First-principles data

MnPd₃Pt₂ (space group C2)
functional: PET-OMat-S (machine-learned potential)
remark: not the ground state
transverse speed of sound in a polycrystal: 1.974 km/s
elastic Debye temperature: 265.5 K

Cd₂Si₂Sb₃As (space group C2)
functional: r2SCAN
transverse speed of sound in a polycrystal: 2.299 km/s
elastic Debye temperature: 249.3 K

Nb₂ZrVB₃ (space group Cm)
functional: r2SCAN
transverse speed of sound in a polycrystal: 4.031 km/s
elastic Debye temperature: 557.6 K

Cu₃AgP₄Se₄ (space group Pm)
functional: PET-OMat-S (machine-learned potential)
transverse speed of sound in a polycrystal: 2.134 km/s
elastic Debye temperature: 260.1 K

Y₃LuS₄Te₂ (space group C2)
functional: r2SCAN
transverse speed of sound in a polycrystal: 2.365 km/s
elastic Debye temperature: 253.3 K

Sc₇Ga₅Ge₆O₃₀ (space group P1)
functional: PBEsol
transverse speed of sound in a polycrystal: 3.638 km/s
elastic Debye temperature: 530.5 K

Cr₈Co (space group I4/mmm)
functional: PBEsol
transverse speed of sound in a polycrystal: 3.774 km/s
elastic Debye temperature: 564.0 K

CsRbH₂Br₂Cl₂ (space group C2)
functional: PBEsol
transverse speed of sound in a polycrystal: 1.308 km/s
elastic Debye temperature: 140.2 K

Mg₃La₃Cu₃As₂P₄ (space group Cm)
functional: PET-MAD-S 1.6 (machine-learned potential)
transverse speed of sound in a polycrystal: 2.897 km/s
elastic Debye temperature: 345.9 K

Nb₃VN₅ (space group Cm)
functional: PET-MAD-S 1.6 (machine-learned potential)
transverse speed of sound in a polycrystal: 4.410 km/s
elastic Debye temperature: 659.4 K

Li₃AgPb₄Te₄F₄ (space group I-42m)
functional: PET-MAD-S 1.6 (machine-learned potential)
transverse speed of sound in a polycrystal: 1.460 km/s
elastic Debye temperature: 173.6 K

CsKLi2TiSe4 (space group P2)
functional: MACE-MPA-0 (machine-learned potential)
transverse speed of sound in a polycrystal: 1.547 km/s
elastic Debye temperature: 163.6 K

Y5ScNi2Zn4 (space group C2/m)
functional: PBEsol
transverse speed of sound in a polycrystal: 2.494 km/s
elastic Debye temperature: 305.0 K

CrW₅B₈ (space group C2)
functional: MACE-MPA-0 (machine-learned potential)
transverse speed of sound in a polycrystal: 3.724 km/s
elastic Debye temperature: 584.6 K

Mg₃Y₂CuAu (space group Amm2)
functional: PET-OMat-S (machine-learned potential)
transverse speed of sound in a polycrystal: 1.804 km/s
elastic Debye temperature: 210.9 K

Al₃B₂N₄P (space group Imm2)
functional: PET-OMat-S (machine-learned potential)
transverse speed of sound in a polycrystal: 6.157 km/s
elastic Debye temperature: 948.4 K

Ag₄Hg₂Sn₂SeS₇ (space group P1)
functional: SevenNet-0 (machine-learned potential)
transverse speed of sound in a polycrystal: 1.286 km/s
elastic Debye temperature: 146.3 K

Ti₃TaNb₂GeSi₂ (space group Amm2)
functional: r2SCAN
transverse speed of sound in a polycrystal: 3.527 km/s
elastic Debye temperature: 464.4 K

Y₂FeCo₃ (space group P6₃/mmc)
functional: PBEsol
transverse speed of sound in a polycrystal: 2.161 km/s
elastic Debye temperature: 294.7 K

HfZr₅Au₂N₂ (space group I4/mmm)
functional: PBEsol
transverse speed of sound in a polycrystal: 2.813 km/s
elastic Debye temperature: 363.3 K

MnCo4Ga5 (space group P4/mmm)
functional: PBEsol
transverse speed of sound in a polycrystal: 2.990 km/s
elastic Debye temperature: 438.2 K

SrCa₃Ru₂Ga₂ (space group Cm)
functional: PET-OMAD-S (machine-learned potential)
transverse speed of sound in a polycrystal: 2.198 km/s
elastic Debye temperature: 237.8 K

Ta2V2GaGe (space group C2/m)
functional: PBEsol
transverse speed of sound in a polycrystal: 3.052 km/s
elastic Debye temperature: 412.3 K

Sr₄Ca₄SiGe₃ (space group I4mm)
functional: SevenNet-l3i5 (machine-learned potential)
transverse speed of sound in a polycrystal: 2.013 km/s
elastic Debye temperature: 211.1 K